At the r2SCAN+rVV10 level, initially bare W(110), after adsorbing 21.2 O per nm² (0.85 nm² cell) (remark: a rebuilt layer, which a real surface needn't reach; from a provisional projection; this coverage is unstable against its neighbours, or a lower structure was missed) shows a mean ICOHP of the intact back bonds to W before the modification (lifted surface W bonded to 4 O of the added atoms) of -2.57 eV and a mean ICOHP of the intact back bonds to W after the modification (lifted surface W bonded to 4 O of the added atoms) of -0.21 eV.